Simulation summary

HSE06 predicts that hexagonal SrCuBi (P6_3/mmc) has a calculated smallest direct gap of 0.192 eV.